Computed values

r2SCAN run on Na5InS4 (P21) finished: enthalpy of formation = -1.20 eV/atom
PBEsol run on triclinic Rb2Tl8S5 (P1, No. 1) finished: enthalpy of formation = -0.46 eV/atom
r2SCAN run on orthorhombic EuAuGe (Imm2, No. 44) finished: enthalpy of formation = -0.81 eV/atom
r2SCAN run on P4O8 (C2/c) finished: enthalpy of formation = -1.91 eV/atom